Calculated properties

r²SCAN+rVV10 run on non-crystalline SnO2, reaction Sn-O + H2O → Sn-OH + H-O of one molecule with one Sn-O bond, representative scissile bond of 2.05 Å, attacked Sn center 6-fold coordinated by O, departing O 3-fold by Sn, angled 102° and 130° from that bond (remark: this method missed its lab check on reaction energies; a learned potential made the glass; other bonds change too; the search is unsure in glasses with a metal; the attacked bond doesn't fully break; includes a lasting rearrangement of the glass) finished: reaction energy (from the free gas and the empty glass, negative if favourable) = 0.41 eV
RPBE//rev-vdW-DF2 run on splitting of COOH* into co-products CO* and OH* on the (100) face of iridium (remark: not checked against measurements) finished: reaction energy (each species adsorbed separately) = -0.71 eV
r²SCAN+rVV10 run on HfF4 (-111), reaction Hf* + 4 F* + 2 SiH4(g) → Hf vacancy + HfH2F2(g) + 2 SiH3F(g) at a top Hf atom (originally bonded to 6 F), surface area of 1.78 nm² per cell (remark: this method missed its lab check on which materials etch) finished: overall reaction energy per atom removed = 5.15 eV
DD-PBE0 on HSE06 geometries run on monoclinic HfO2, substitutional N on the O site adjacent to substitutional Y on the Hf site, charge +3, spin 1/2, on the O site with 3 Hf at a mean 2.08 Å, about C1 symmetry, nucleus: O with 4 Hf at 2.12 to 2.26 Å, 2.53 Å from the atom with the most spin finished: isotropic ¹⁷O hyperfine coupling a = -9.48 MHz, axial ¹⁷O hyperfine coupling b (A∥ = a + 2b) = -3.27 MHz, quadrupole coupling eQVzz/h of ¹⁷O = -0.97 MHz, net spin on the atom (in its Voronoi cell) = 0.018 electrons